{"formula": "Al4PAs2Sb", "sg": "Pmm2", "xc": "r2SCAN", "ΔEf [eV per atom]": -0.5}
{"formula": "Cu1 Ir1 Zr1", "sg": "Cmcm", "case": "pressure: 20 GPa", "xc": "r2SCAN+D3(BJ)-ATM+SOC", "cell volume per atom [Å^3/atom]": 15}
{"formula": "Ir2 Si2 Sr1", "sg": "I4/mmm", "xc": "PBEsol", "remark": "without LO-TO splitting", "highest-frequency Γ mode without LO–TO splitting [cm-1]": 401}
{"formula": "BeZnSnSiP4", "sg": "I-4", "xc": "r2SCAN", "harmonic average of the effective mass of holes over crystal directions [m0]": 0.257}